Crystal & Space group & System & Method & Calculated E$_{g}$ [eV] \\
\hline
Ti3NP & I4/mcm & - & PBEsol+DMFT & 0.0 \\
monoclinic SnPb$_{7}$S$_{6}$Se$_{2}$ & P2/m, #10 & +3% biaxial (100) strain at constant perpendicular cell length & r²SCAN & 0.5 \\